Compound; Functional; Remark; Result; experimental value
PtGe on ZnO(0001); r2SCAN with HSE06 band edges; this method failed its lab check; "electron barrier 0.27 eV; hole barrier 2.23 eV"; -
NbC/AlN (101̄0) interface; r2SCAN with HSE06 band edges; this method failed its lab check; "electron barrier 2.62 eV; hole barrier 2.99 eV"; -
K/CdZnTe₂ (001) interface; r2SCAN with HSE06 band edges; "this method failed a lab check: a barrier's change between two contacts on one III–V crystal; this method failed a lab check: a barrier's change between two nitrides or other such compounds on Si or Ge"; "electron barrier 0.24 eV; hole barrier 1.24 eV"; -
MoN/AlAs (001) interface; r2SCAN with HSE06 band edges; "this method failed a lab check: a barrier's change between two contacts on one III–V crystal; this method failed a lab check: a barrier's change between two nitrides or other such compounds on Si or Ge"; "electron barrier 1.20 eV; hole barrier 0.79 eV"; -
Sb/InGaAs₂ (001) interface; r2SCAN with HSE06 band edges; "this method failed a lab check: a barrier's change between two contacts on one III–V crystal; this method failed a lab check: a barrier's change between two nitrides or other such compounds on Si or Ge"; "electron barrier -0.22 eV; hole barrier 0.74 eV"; -
AlB2-type YSi₂ (112̄0) on top of Ba₂ZnAs₂ (010); r2SCAN+rVV10 with HSE06 band edges; this method failed a lab check: a barrier's change between two metals on one substrate; "electron barrier 0.47 eV; hole barrier 0.65 eV"; -
HfRh/Si (001) interface; r2SCAN with HSE06 band edges; this method failed its lab check; "electron barrier 0.44 eV; hole barrier 0.68 eV"; -
Ti (101̄0) on top of Rb₂S₅ (001); r2SCAN+rVV10 with HSE06 band edges; this method failed a lab check: a barrier's change between two metals on one substrate; "electron barrier 1.19 eV; hole barrier 1.57 eV"; -
R-3m PtCoO2(0001) on P63/mmc SrAgP(0001); r2SCAN+rVV10 with HSE06 band edges; this method failed a lab check: a barrier's change between two metals on one substrate; "electron barrier 1.09 eV; hole barrier -0.15 eV"; -
Sr₀.₆Ta₀.₄O₁.₆/Si stack; r2SCAN with hybrid band edges; "a learned potential made the glass; this method failed its lab check"; "electron barrier 1.195 eV; hole barrier 3.852 eV"; -
Pnma MoGe2(101) on F-43m NbFeSb(110); r2SCAN+rVV10 with HSE06 band edges; this method failed a lab check: a barrier's change between two metals on one substrate; "electron barrier 0.43 eV; hole barrier 0.83 eV"; -
Cu (100) on top of LuNbO₄ (010); r2SCAN+rVV10 with HSE06 band edges; this method failed a lab check: a barrier's change between two metals on one substrate; "electron barrier 0.58 eV; hole barrier 4.62 eV"; -
Fd-3m Bi2Ir2O7(110) on Pm-3m RbAu(110); r2SCAN+rVV10 with HSE06 band edges; this method failed a lab check: a barrier's change between two metals on one substrate; "electron barrier -0.29 eV; hole barrier 0.47 eV"; -
amorphous La0.6Ca0.4O1.3 on Ge; r2SCAN with hybrid band edges; "a learned potential made the glass; this method failed its lab check"; "electron barrier 2.456 eV; hole barrier 1.91 eV"; -
V₂AlC (0001) on top of InF₃ (0001); r2SCAN+rVV10 with HSE06 band edges; this method failed a lab check: a barrier's change between two metals on one substrate; "electron barrier 0.12 eV; hole barrier 6.32 eV"; -
Pnnm NiSb2(101) on R-3c TeO3(12-32); r2SCAN+rVV10 with HSE06 band edges; this method failed a lab check: a barrier's change between two metals on one substrate; "electron barrier -0.16 eV; hole barrier 3.30 eV"; -
Ir (001) on WO₃ (001); r2SCAN+rVV10 with HSE06 band edges; -; electron barrier 0.35 eV; -
PdCoO₂ (0001) on top of Ge₂Sb₂Te₅ (0001); r2SCAN+rVV10 with HSE06 band edges; this method failed a lab check: a barrier's change between two metals on one substrate; "electron barrier 0.03 eV; hole barrier 0.30 eV"; -
P63/mmc AuSn(0001) on F-43m AlSb(111)B; r2SCAN+rVV10 with HSE06 band edges; this method failed a lab check: a barrier's change between two metals on one substrate; "electron barrier 0.81 eV; hole barrier 0.75 eV"; -
Pt (111) on rutile-type TiO₂ (101); r2SCAN+rVV10 with HSE06 band edges; -; electron barrier 0.88 eV; Pt on TiO2 (rutile): Schottky barrier for electrons = 0.5 eV (n-type, in air)
Ti₀.₇Ga₀.₃O₁.₃₅N₀.₃₄/4H-SiC stack; r2SCAN with hybrid band edges; "a learned potential made the glass; this method failed a lab check: barrier for electrons"; electron barrier -0.404 eV; -
NbN/Cd₂SeTe (110) interface; r2SCAN with HSE06 band edges; "this method failed a lab check: a barrier's change between two contacts on one III–V crystal; this method failed a lab check: a barrier's change between two nitrides or other such compounds on Si or Ge"; "electron barrier -0.02 eV; hole barrier 1.11 eV"; -
ScNi₅/4H-SiC (0001̄) interface; r2SCAN with HSE06 band edges; this method failed its lab check; "electron barrier 1.08 eV; hole barrier 2.06 eV"; -
R-3m LiPb(10-11) on Pnma GeS(001); r2SCAN+rVV10 with HSE06 band edges; this method failed a lab check: a barrier's change between two metals on one substrate; "electron barrier 0.93 eV; hole barrier 0.76 eV"; -